First-principles data

- amorphous In-Ga-Zn oxide (In:Ga:Zn = 3:1:1), 11 non-hydroxyl O atoms (those within 4 Å of the defect) at interstitial H (charge +1; as a hydroxyl; nearest metals Zn at 2.5 Å, In at 2.7 Å, Zn at 2.7 Å, In at 2.8 Å and Zn at 2.8 Å): DFT-r2SCAN (remark: not checked against measurements; a learned potential made the glass; without the cell's charged background, about 0.2 eV higher per unit of positive charge) mean initial-state O 1s binding-energy shift (relative to the same atoms without the defect) 0.10 eV
- amorphous In-Ga-Zn-O (In:Ga:Zn = 2:1:1), 14 non-hydroxyl O atoms (those within 4 Å of the defect) at interstitial H (charge -1; as a hydroxyl; nearest metals Ga at 2.4 Å, Ga at 2.7 Å, In at 2.7 Å, Ga at 2.8 Å and Ga at 3.1 Å): DFT-r2SCAN (remark: not checked against measurements; a learned potential made the glass; the structure isn't a minimum in HSE06; it may ionize in a larger cell; metals trap two of the electrons, and in HSE06 such forms are almost never as stable as charge +1; without the cell's charged background, about 0.2 eV higher per unit of positive charge) mean initial-state O 1s binding-energy shift (relative to the same atoms without the defect) -0.16 eV
- amorphous In-Ga-Zn-O (In:Ga:Zn = 4:1:1), 10 O atoms (those within 4 Å of the defect) at an O vacancy (charge 0; the missing O was bonded to 3 In; nearest metals In at 1.5 Å, In at 1.9 Å, In at 2.9 Å, In at 3.5 Å and In at 3.7 Å): DFT-r2SCAN (remark: not checked against measurements; a learned potential made the glass; the structure isn't a minimum in HSE06) mean initial-state O 1s binding-energy shift (relative to the same atoms without the defect) 0.00 eV
- amorphous ternary oxide containing indium and gallium in a mole ratio of 1 to 1, 13 O atoms (those within 4 Å of the defect) at interstitial H (charge -1; as H on metal; nearest metals In at 1.8 Å, Ga at 2.1 Å, In at 2.3 Å, Ga at 3.3 Å and In at 3.4 Å): DFT-r2SCAN (remark: not checked against measurements; a learned potential made the glass; usually not the lowest form at this charge; without the cell's charged background, about 0.2 eV higher per unit of positive charge) mean initial-state O 1s binding-energy shift (relative to the same atoms without the defect) -0.25 eV
- amorphous InGaZnO4 of low density (5.53 g/cm³), 17 O atoms (those within 4 Å of the defect) at an O vacancy holding two H (charge 0; as two H on metals; the missing O was bonded to 1 In and 2 Ga; nearest metals Ga at 1.6 Å, In at 2.2 Å, Ga at 2.5 Å, Zn at 2.9 Å and Ga at 3.6 Å): DFT-r2SCAN (remark: not checked against measurements; a learned potential made the glass) mean initial-state O 1s binding-energy shift (relative to the same atoms without the defect) -0.08 eV
- amorphous In-Ga-Zn-O (In:Ga:Zn = 2:2:1), 13 O atoms (those within 4 Å of the defect) at interstitial H (charge -1; as H on metal; nearest metals Ga at 1.6 Å, In at 1.9 Å, Ga at 2.7 Å, Zn at 3.1 Å and Ga at 3.2 Å): DFT-r2SCAN (remark: not checked against measurements; a learned potential made the glass; usually not the lowest form at this charge; without the cell's charged background, about 0.2 eV higher per unit of positive charge) mean initial-state O 1s binding-energy shift (relative to the same atoms without the defect) -0.18 eV
- amorphous In-Ga-Zn-O (In:Ga:Zn = 3:1:2), 12 O atoms (those within 4 Å of the defect) at interstitial H (charge -1; as H on metal; nearest metals Zn at 1.8 Å, In at 1.8 Å, Ga at 2.3 Å, Zn at 2.6 Å and In at 3.5 Å): DFT-r2SCAN (remark: not checked against measurements; a learned potential made the glass; usually not the lowest form at this charge; without the cell's charged background, about 0.2 eV higher per unit of positive charge) mean initial-state O 1s binding-energy shift (relative to the same atoms without the defect) -0.08 eV
- amorphous In-Ga-Zn-O (In:Ga:Zn = 10:1:1), 13 O atoms (those within 4 Å of the defect) at an O vacancy (charge 0; the missing O was bonded to 4 In; nearest metals In at 1.9 Å, In at 2.1 Å, In at 2.3 Å, In at 2.3 Å and In at 3.4 Å): DFT-r2SCAN (remark: not checked against measurements; a learned potential made the glass) mean initial-state O 1s binding-energy shift (relative to the same atoms without the defect) 0.03 eV
- amorphous ternary oxide containing indium and zinc in a mole ratio of 1 to 5, 17 non-hydroxyl O atoms (those within 4 Å of the defect) at an O vacancy holding two H (charge +2; as one H on metal and a hydroxyl; the missing O was bonded to 3 In; nearest metals In at 2.1 Å, In at 2.2 Å, In at 2.9 Å, Zn at 3.5 Å and In at 3.6 Å): DFT-r2SCAN (remark: not checked against measurements; a learned potential made the glass; without the cell's charged background, about 0.2 eV higher per unit of positive charge) mean initial-state O 1s binding-energy shift (relative to the same atoms without the defect) 0.13 eV
- model 2 of the amorphous HfO2/amorphous SiO2 heterostructure, model's 10 O atoms bonded to two Hf and one Si in the amorphous SiO2 in a stack: PBEsol on HSE06 geometries (remark: atoms' shifts narrowly missed their lab check; one small model of the interface; includes this model's interface dipole) mean initial-state O 1s binding-energy shift (relative to the mean line inside the amorphous HfO2) 0.19 eV, lowest initial-state O 1s binding-energy shift (relative to the mean line inside the amorphous HfO2) -0.32 eV, highest initial-state O 1s binding-energy shift (relative to the mean line inside the amorphous HfO2) 0.65 eV
- amorphous In-Ga-Zn-O (In:Ga:Zn = 1:1:4), 84 O atoms, non-defective cell, melt-quench realization 1: DFT-r2SCAN (remark: not checked against measurements; a learned potential made the glass) mean initial-state O 1s binding-energy shift (of the 5 bonded to 1 In, 1 Ga and 2 Zn, relative to the mean of all) 0.06 eV, mean initial-state O 1s binding-energy shift (of the 3 bonded to 1 In and 2 Zn, relative to the mean of all) -0.56 eV, mean initial-state O 1s binding-energy shift (of the 16 bonded to 1 In and 3 Zn, relative to the mean of all) -0.07 eV, mean initial-state O 1s binding-energy shift (of the 11 bonded to 4 Zn, relative to the mean of all) 0.12 eV
- amorphous ternary oxide containing indium and gallium in a mole ratio of 1 to 2, 14 O atoms (those within 4 Å of the defect) at an O vacancy holding one H (charge -1; as H on metal; the missing O was bonded to 1 In and 3 Ga; nearest metals In at 2.0 Å, Ga at 2.1 Å, Ga at 2.2 Å, Ga at 2.4 Å and Ga at 3.2 Å): DFT-r2SCAN (remark: not checked against measurements; a learned potential made the glass; metals trap two of the electrons, and in HSE06 such forms are almost never as stable as charge +1; without the cell's charged background, about 0.2 eV higher per unit of positive charge) mean initial-state O 1s binding-energy shift (relative to the same atoms without the defect) -0.01 eV
- amorphous In-Ga-Zn-O (In:Ga:Zn = 1:3:6), 12 O atoms (those within 4 Å of the defect) at interstitial H (charge -1; as H on metal; nearest metals Ga at 1.6 Å, In at 2.4 Å, Zn at 2.9 Å, Ga at 2.9 Å and Ga at 3.0 Å): DFT-r2SCAN (remark: not checked against measurements; a learned potential made the glass; usually not the lowest form at this charge; without the cell's charged background, about 0.2 eV higher per unit of positive charge) mean initial-state O 1s binding-energy shift (relative to the same atoms without the defect) -0.01 eV
- amorphous In-Ga-Zn-O (In:Ga:Zn = 2:3:1), 102 O atoms, non-defective cell, melt-quench realization 2: DFT-r2SCAN (remark: not checked against measurements; a learned potential made the glass) mean initial-state O 1s binding-energy shift (of the 5 bonded to 3 In and 1 Ga, relative to the mean of all) 0.41 eV, mean initial-state O 1s binding-energy shift (of the 3 bonded to 4 In, relative to the mean of all) -0.21 eV, mean initial-state O 1s binding-energy shift (of the 25 bonded to 1 In and 2 Ga, relative to the mean of all) -0.03 eV, mean initial-state O 1s binding-energy shift (of the 5 bonded to 1 In, 2 Ga and 1 Zn, relative to the mean of all) 0.29 eV, mean initial-state O 1s binding-energy shift (of the 8 bonded to 1 In, 1 Ga and 1 Zn, relative to the mean of all) -0.10 eV, mean initial-state O 1s binding-energy shift (of the 5 bonded to 1 In, 1 Ga and 2 Zn, relative to the mean of all) 0.09 eV
- amorphous In-Ga-Zn-O (In:Ga:Zn = 1:1:2), 11 O atoms (those within 4 Å of the defect) at interstitial H (charge -1; as H on metal; nearest metals Ga at 1.6 Å, Ga at 2.4 Å, In at 2.4 Å, Zn at 2.5 Å and Zn at 3.2 Å): DFT-r2SCAN (remark: not checked against measurements; a learned potential made the glass; usually not the lowest form at this charge; without the cell's charged background, about 0.2 eV higher per unit of positive charge) mean initial-state O 1s binding-energy shift (relative to the same atoms without the defect) -0.07 eV
- amorphous In-Ga-Zn-O (In:Ga:Zn = 5:1:3), 12 O atoms (those within 4 Å of the defect) at interstitial H (charge -1; as H on metal; nearest metals In at 2.0 Å, In at 2.1 Å, In at 2.3 Å, Zn at 2.8 Å and Ga at 3.4 Å): DFT-r2SCAN (remark: not checked against measurements; a learned potential made the glass; usually not the lowest form at this charge; without the cell's charged background, about 0.2 eV higher per unit of positive charge) mean initial-state O 1s binding-energy shift (relative to the same atoms without the defect) 0.04 eV
- monoclinic HfO2(010) between Mo(110) electrodes, model's 48 O atoms bonded to three Hf in the monoclinic HfO2(010) in a stack: PBEsol on r2SCAN geometries (remark: atoms' shifts narrowly missed their lab check; one small model of the interface; the shift's zero is unsure by a few tenths of an eV) mean initial-state O 1s binding-energy shift (relative to the mean line 3 to 5.5 Å from the metal in the monoclinic HfO2(010)) -0.26 eV, lowest initial-state O 1s binding-energy shift (relative to the mean line 3 to 5.5 Å from the metal in the monoclinic HfO2(010)) -0.56 eV, highest initial-state O 1s binding-energy shift (relative to the mean line 3 to 5.5 Å from the metal in the monoclinic HfO2(010)) 0.14 eV
- amorphous In-Ga-Zn-O (In:Ga:Zn = 4:2:3), 9 non-hydroxyl O atoms (those within 4 Å of the defect) at interstitial H (charge +1; as a hydroxyl; nearest metals Zn at 2.5 Å, Zn at 2.7 Å, Zn at 2.8 Å, In at 2.9 Å and Ga at 3.6 Å): DFT-r2SCAN (remark: not checked against measurements; a learned potential made the glass; without the cell's charged background, about 0.2 eV higher per unit of positive charge) mean initial-state O 1s binding-energy shift (relative to the same atoms without the defect) 0.14 eV
- amorphous-phase In2O3, 15 O atoms (those within 4 Å of the defect) at an O vacancy holding one H (charge +1; as H on metal; the missing O was bonded to 3 In; nearest metals In at 1.6 Å, In at 2.2 Å, In at 2.4 Å, In at 3.1 Å and In at 3.8 Å): DFT-r2SCAN (remark: not checked against measurements; a learned potential made the glass; includes a lasting rearrangement of the glass; without the cell's charged background, about 0.2 eV higher per unit of positive charge) mean initial-state O 1s binding-energy shift (relative to the same atoms without the defect) 0.05 eV
- amorphous-phase Ga2O3, 13 O atoms (those within 4 Å of the defect) at interstitial H (charge -1; as H on metal; nearest metals Ga at 1.5 Å, Ga at 3.0 Å, Ga at 3.1 Å, Ga at 3.1 Å and Ga at 3.2 Å): DFT-r2SCAN (remark: not checked against measurements; a learned potential made the glass; usually not the lowest form at this charge; without the cell's charged background, about 0.2 eV higher per unit of positive charge) mean initial-state O 1s binding-energy shift (relative to the same atoms without the defect) -0.21 eV
- HfO2/SiO2 on Si(110), model's 40 O atoms bonded to three Hf in the amorphous HfO2 in a stack: PBEsol on HSE06 geometries (remark: atoms' shifts narrowly missed their lab check; one small model of the interface; includes this model's interface dipole) mean initial-state O 1s binding-energy shift (relative to the mean line inside the amorphous SiO2 on the channel's upper face) -0.32 eV, lowest initial-state O 1s binding-energy shift (relative to the mean line inside the amorphous SiO2 on the channel's upper face) -0.88 eV, highest initial-state O 1s binding-energy shift (relative to the mean line inside the amorphous SiO2 on the channel's upper face) -0.05 eV
- amorphous ternary oxide containing indium and gallium in a mole ratio of 2 to 1, 12 O atoms (those within 4 Å of the defect) at an O vacancy holding one H (charge +1; as H on metal; the missing O was bonded to 2 In and 1 Ga; nearest metals In at 1.9 Å, In at 2.1 Å, Ga at 2.6 Å, Ga at 3.1 Å and Ga at 3.3 Å): DFT-r2SCAN (remark: not checked against measurements; a learned potential made the glass; without the cell's charged background, about 0.2 eV higher per unit of positive charge) mean initial-state O 1s binding-energy shift (relative to the same atoms without the defect) -0.10 eV
- amorphous Al2O3 on monolayer WSe2, model's 4 O atoms bonded to two Al and one H in the amorphous Al2O3 in a stack: PBEsol on HSE06+D3(BJ) geometries (remark: atoms' shifts narrowly missed their lab check; one small model of the interface) mean initial-state O 1s binding-energy shift (relative to the mean line inside the amorphous Al2O3) 1.12 eV, lowest initial-state O 1s binding-energy shift (relative to the mean line inside the amorphous Al2O3) 0.43 eV, highest initial-state O 1s binding-energy shift (relative to the mean line inside the amorphous Al2O3) 1.70 eV
- bilayer of a-HfO2 on top of a-In3GaZn2O8, model's 4 O atoms bonded to two Hf and one In in the amorphous HfO2 in a stack: PBEsol on HSE06 geometries (remark: atoms' shifts narrowly missed their lab check; one small model of the interface; includes this model's interface dipole) mean initial-state O 1s binding-energy shift (relative to the mean line inside the amorphous In3GaZn2O8) -0.46 eV, lowest initial-state O 1s binding-energy shift (relative to the mean line inside the amorphous In3GaZn2O8) -0.62 eV, highest initial-state O 1s binding-energy shift (relative to the mean line inside the amorphous In3GaZn2O8) -0.29 eV
- amorphous In-Ga-Zn oxide (In:Ga:Zn = 5:1:6), 13 non-hydroxyl O atoms (those within 4 Å of the defect) at interstitial H (charge -1; as a hydroxyl; nearest metals Zn at 2.4 Å, Zn at 2.5 Å, In at 2.7 Å, Zn at 2.9 Å and Zn at 3.3 Å): DFT-r2SCAN (remark: not checked against measurements; a learned potential made the glass; it may ionize in a larger cell; metals trap two of the electrons, and in HSE06 such forms are almost never as stable as charge +1; without the cell's charged background, about 0.2 eV higher per unit of positive charge) mean initial-state O 1s binding-energy shift (relative to the same atoms without the defect) -0.07 eV
- Hf0.5Zr0.5O2/SiO2 on Si(001), model's 24 O atoms bonded to two Si in the amorphous SiO2 on the channel's upper face in a stack: PBEsol on HSE06 geometries (remark: atoms' shifts narrowly missed their lab check; one small model of the interface) mean initial-state O 1s binding-energy shift (relative to the mean line inside the amorphous SiO2 on the channel's upper face) -0.01 eV, lowest initial-state O 1s binding-energy shift (relative to the mean line inside the amorphous SiO2 on the channel's upper face) -0.23 eV, highest initial-state O 1s binding-energy shift (relative to the mean line inside the amorphous SiO2 on the channel's upper face) 0.38 eV
- Al2O3/In0.5Ga0.5As(110) interface, model's 8 O atoms bonded to two Al and one Ga in the amorphous Al2O3 in a stack: PBEsol on HSE06 geometries (remark: atoms' shifts narrowly missed their lab check; one small model of the interface; the alloy is an ordered stand-in) mean initial-state O 1s binding-energy shift (relative to the mean line inside the amorphous Al2O3) -0.12 eV, lowest initial-state O 1s binding-energy shift (relative to the mean line inside the amorphous Al2O3) -0.79 eV, highest initial-state O 1s binding-energy shift (relative to the mean line inside the amorphous Al2O3) 0.28 eV
- amorphous In-Ga oxide (In:Ga = 1:5), 12 non-hydroxyl O atoms (those within 4 Å of the defect) at interstitial H (charge -1; as a hydroxyl; nearest metals Ga at 2.5 Å, In at 2.5 Å, Ga at 2.5 Å, Ga at 2.8 Å and In at 2.9 Å): DFT-r2SCAN (remark: not checked against measurements; a learned potential made the glass; metals trap two of the electrons, and in HSE06 such forms are almost never as stable as charge +1; without the cell's charged background, about 0.2 eV higher per unit of positive charge) mean initial-state O 1s binding-energy shift (relative to the same atoms without the defect) -0.04 eV
- bilayer of a-HfO2 on top of a-InGa3Zn2O8, model's 11 O atoms bonded to four Hf in the amorphous HfO2 in a stack: PBEsol on HSE06 geometries (remark: atoms' shifts narrowly missed their lab check; one small model of the interface; includes this model's interface dipole) mean initial-state O 1s binding-energy shift (relative to the mean line inside the amorphous InGa3Zn2O8) -0.57 eV, lowest initial-state O 1s binding-energy shift (relative to the mean line inside the amorphous InGa3Zn2O8) -0.97 eV, highest initial-state O 1s binding-energy shift (relative to the mean line inside the amorphous InGa3Zn2O8) -0.10 eV
- Al2SiO5 on GaN(0001), model's 9 O atoms bonded to three Al in the amorphous Al2SiO5 in a stack: PBEsol on HSE06 geometries (remark: atoms' shifts narrowly missed their lab check; one small model of the interface) mean initial-state O 1s binding-energy shift (relative to the mean line inside the amorphous Al2SiO5) -0.14 eV, lowest initial-state O 1s binding-energy shift (relative to the mean line inside the amorphous Al2SiO5) -0.81 eV, highest initial-state O 1s binding-energy shift (relative to the mean line inside the amorphous Al2SiO5) 1.13 eV
- amorphous ternary oxide containing indium and zinc in a mole ratio of 1 to 2, 11 O atoms (those within 4 Å of the defect) at an O vacancy (charge +2; the missing O was bonded to 1 In and 3 Zn; nearest metals In at 2.3 Å, Zn at 2.4 Å, Zn at 2.5 Å, Zn at 2.7 Å and Zn at 3.3 Å): DFT-r2SCAN (remark: not checked against measurements; a learned potential made the glass; without the cell's charged background, about 0.2 eV higher per unit of positive charge) mean initial-state O 1s binding-energy shift (relative to the same atoms without the defect) 0.14 eV
- amorphous In-Ga-Zn-O (In:Ga:Zn = 1:2:1), 13 non-hydroxyl O atoms (those within 4 Å of the defect) at interstitial H (charge -1; as a hydroxyl; nearest metals In at 2.5 Å, In at 2.6 Å, In at 2.6 Å, Ga at 2.9 Å and In at 3.0 Å): DFT-r2SCAN (remark: not checked against measurements; a learned potential made the glass; it may ionize in a larger cell; metals trap two of the electrons, and in HSE06 such forms are almost never as stable as charge +1; includes a lasting rearrangement of the glass; without the cell's charged background, about 0.2 eV higher per unit of positive charge) mean initial-state O 1s binding-energy shift (relative to the same atoms without the defect) 0.02 eV